- Sb₂S₂Te (R-3m), sheet, 3L: r2SCAN+D4 ionization potential 5.92 eV
- MgNbPt₂ intermetallic (P4/mmm), neutral hydrogen interstitial, 32-atom simulation cell: r²SCAN density of states within about 0.4 eV of the Fermi level 0.388 states/eV per atom
- Ge₅Si₂C₉ (Pm): GGA-PBEsol formation energy 0.72 eV per atom
- francium rubidium bromide FrRb₂Br₃ (P-3m1): GGA-PBEsol mean electron effective mass 0.35 electron masses
- Mg₂LaZn₂ intermetallic, (100) film, thickness: approx. 9 Å, indexing: ordered cell, substitution: Sc for outermost La: HSE density of states within about 0.2 eV of the Fermi level 0.530 states/eV per atom
- BaZn₃Al₄ intermetallic (P4/mmm), substitutional gallium on the aluminum site, 1 out of 16: HSE density of states within about 0.4 eV of the Fermi level 0.287 states/eV per atom
- hafnium tantalum niobium carbide HfTa₄Nb₂C₇ (P-1), neutral niobium vacancy defect, 28-atom supercell, referenced to the pure elements: r2SCAN+SOC formation energy 4.37 eV
- CaY2O2 (I4/mmm): r²SCAN volume 26.3 Å³ per atom
- In₃NPAs (Cm), neutral indium vacancy defect (next to 2 N), 36-atom simulation cell: GGA-PBEsol largest shift of a host atom 1.073 Å
- BaMg3 (Fm-3m), (110) surface, 5.5 Å film: HSE (remark: doubtful: it includes the strain energy of another functional's geometry) surface energy 0.43 J/m²
- Al₂InP₂As (10-10) surface (P6₃mc), slab thickness = 6.9 Å: PBEsol+D3 (remark: doubtful: it includes the strain energy of another functional's geometry) surface energy 0.78 J/m²
- rock-salt TiC (Fm-3m), La substituting for Ti, 1 in 16: SevenNet-0 (machine-learned potential) substitution energy 4.95 eV
- Heusler Co₂MnGe: PBEsol+DMFT largest lasting moment of a d shell in the paramagnet 3.402 μB, largest instantaneous moment of a d shell 3.581 μB
- Ti6Al2N (P-3m1): HSE density of states within about 0.4 eV of the Fermi level 0.627 states/eV per atom
- Ni₆Co₂CuIn₆ intermetallic (R-3): SOGGA11 (remark: doubtful: it includes the strain energy of another functional's geometry) energy of mixing from Ni2CuIn2 and Ni2CoIn2 in the P-3m1 structure -1.952 meV/atom
- Nb₇Mo₅ intermetallic (Cmmm), neutral molybdenum vacancy defect (next to 4 Mo and 4 Nb), 24-atom simulation cell: r²SCAN density of states within about 0.4 eV of the Fermi level 0.919 states/eV per atom
- MnCo intermetallic (Pmma): PBEsol+DMFT largest lasting moment of a d shell in the paramagnet 0.427 μB, largest instantaneous moment of a d shell 2.089 μB, mass enhancement of the quasiparticles 1.544
- Mg₄Pt₂PdAu intermetallic (R-3m), substitutional copper on the platinum site, 1 out of 8: SevenNet-l3i5 (machine-learned potential) substitution energy 1.44 eV
- FePd7 (Fm-3m), neutral Pd-on-Fe antisite, 32-atom cell: r²SCAN mean outward shift of the defect site's first shell of neighbours 0.047 Å, largest shift of a host atom 0.047 Å
- Ti₅RuFe₄ intermetallic (P4/mmm): GGA-PBEsol lowest optical phonon at the zone centre (negative if imaginary) 69.39 cm⁻¹
- MgScZn₃ intermetallic (Cmcm): MACE-MPA-0 (machine-learned potential) bulk modulus 62 GPa
- Sr₃PtSn₃ intermetallic (P-1), substitutional lanthanum on the strontium site (15-fold site), 1 out of 12: r²SCAN (remark: doubtful: the average over energy may be far from the value at the Fermi level itself, and can even change the other way) density of states within about 0.4 eV of the Fermi level 0.386 states/eV per atom
- Ta5W4 (I4/mmm), (110) surface, 13.7 Å film: GGA-PBEsol surface energy 2.97 J/m²
- Pd5Cu2Sb (Fmmm), Zn substituting for Cu, 1 in 8: HSE substitution energy -1.22 eV